[transition-state theory on optB88-vdW//r2SCAN+rVV10] amorphous HfO2 surface bearing 6.7 OH groups per nm², reaction O-[C3H9Si]* + GaMe3 → O-GaMe2* + [C3H9Si]Me (GaMe3 = trimethylgallium) at a full inhibitor layer of (dimethylamino)trimethylsilane (bound by SiMe3(NMe2) + H* → SiC3H9* + C2H7N; 2.5 per nm²), in-plane cell area 1.19 nm², pressure of the gas 10 Pa (remark: not checked against measurements; one patch of a glass that a learned potential made; with estimated vibrations): log10 of the rate constant from the adsorbed state in s⁻¹ at 250 °C = -10.4
[transition-state theory on HSE06-D3(BJ)//r2SCAN+rVV10] amorphous SiO2 surface bearing 4.1 OH groups per nm², reaction O-[C6H15Si]* + Ru(EtCp)2 → O-Ru(EtCp)* + [C6H15Si]EtCp (Ru(EtCp)2 = bis(ethylcyclopentadienyl)ruthenium) at a full inhibitor layer of (tert-butyl)(dimethylamino)dimethylsilane (bound by SiMe2(tBu)(NMe2) + H* → SiC6H15* + C2H7N; 2.1 per nm²), in-plane cell area 1.45 nm², pressure of the gas 10 Pa (remark: not checked against measurements; from a constrained structure, not a true saddle; one patch of a glass that a learned potential made; the final products' energy is unknown; the slab has a lower form; with estimated vibrations): log10 of the site-normalised net rate (s⁻¹) at 150 °C, parallel reactions not considered = -71.0, log10 of the site-normalised net rate (s⁻¹) at 250 °C, parallel reactions not considered = -58.1, log10 of the site-normalised net rate (s⁻¹) at 350 °C, parallel reactions not considered = -49.2
[transition-state theory on r2SCAN+rVV10] bare W(110), reaction C5H14NSi* + H2 → SiMe3(NMe2) + H* at a full inhibitor layer of (dimethylamino)trimethylsilane (bound by SiMe3(NMe2) → SiC5H14N* + ½ H2; 2.0 per nm²), 1.48 nm² cell, gas at 10 Pa (remark: this method missed its lab check on layers' densities and losses; the loss may only thin the layer; the saddle may be that of another motion): log10 of the site-normalised net rate (s⁻¹) at 150 °C, parallel reactions not considered = -5.7, log10 of the site-normalised net rate (s⁻¹) at 250 °C, parallel reactions not considered = -1.5, log10 of the site-normalised net rate (s⁻¹) at 350 °C, parallel reactions not considered = 0.7, log10 of the site-normalised net rate (s⁻¹) at 450 °C, parallel reactions not considered = 1.4
[transition-state theory on optB88-vdW//r2SCAN+rVV10] bare TiN(100), reaction RuCpEt(CO)2 → Ru(C5H5)Et(CO)* + CO* (RuCpEt(CO)2 = dicarbonyl(cyclopentadienyl)(ethyl)ruthenium) at a full inhibitor layer of butanethiol (bound by BuSH → C4H9S* + ½ H2; 5.6 per nm²), less one molecule per cell,, 1.78 nm² cell, gas at 10 Pa (remark: not checked against measurements; a higher saddle may lie on the way; a spectator ligand has slipped on or left its metal; an unconfirmed saddle; its electronic state is in doubt; the inhibitors move aside, over an unknown barrier; the reference layer relaxed to a lower form; with estimated vibrations): log10 of the rate constant from the adsorbed state in s⁻¹ at 250 °C = -15.6